Calculated properties

At the r²SCAN level, monoclinic GeSi₂O₆ (C2/c) shows a rigidity modulus of 84 GPa and a modulus of elasticity of 209 GPa.